monoclinic PbCaBa₂S₄ [No. 10] by r2SCAN meta-GGA → heat of formation -1.98 eV atom⁻¹
Pb3CdS4 [R-3m] by PET-MAD-S 1.6 (machine-learned potential) → heat of formation -0.71 eV atom⁻¹
rhombohedral Li₂KAs [No. 166] by DFT (PBEsol) → heat of formation -0.58 eV atom⁻¹
rhombohedral Al₇PAs₄Sb₂ [No. 160] by AM05 (remark: doubtful: it includes the strain energy of another functional's geometry) → heat of formation -0.30 eV atom⁻¹
Au2AgNiIn2 [C2] by DFT-LDA (remark: doubtful: it includes the strain energy of another functional's geometry) → heat of formation -0.05 eV atom⁻¹
rhombohedral Ag₃Na₃Sb₂ [No. 166] by SCAN → heat of formation -0.31 eV atom⁻¹
tetragonal AgZnZr [No. 107] by AM05 → heat of formation -0.14 eV atom⁻¹
AuCu4Sn [F-43m] by WC (remark: doubtful: it includes the strain energy of another functional's geometry) → heat of formation -0.01 eV atom⁻¹
tetragonal GaAu₂Y₃ [No. 123] by DFT-LDA → heat of formation -0.81 eV atom⁻¹
MoRuAl [I4mm] by r2SCAN meta-GGA → heat of formation -0.41 eV atom⁻¹
tetragonal AuTi₇ [No. 123] by HSE06 hybrid DFT (remark: doubtful: it includes the strain energy of another functional's geometry) → heat of formation -0.06 eV atom⁻¹
Sr2PtAuZn2Si4 [C222] by vdW-DF → heat of formation -0.51 eV atom⁻¹
tetragonal V₂BiLuO₈ [No. 119] by DFT (PBEsol) → heat of formation -2.55 eV atom⁻¹
TiAg3 [P63/mmc] by LAK (remark: doubtful: it includes the strain energy of another functional's geometry) → heat of formation 0.31 eV atom⁻¹
cubic W₂TiTa [No. 225] by rMS-RPBEl → heat of formation -0.01 eV atom⁻¹
monoclinic Au₂K₂RbCsSb₂ [No. 6] by DFT-LDA (remark: doubtful: it includes the strain energy of another functional's geometry) → heat of formation -0.47 eV atom⁻¹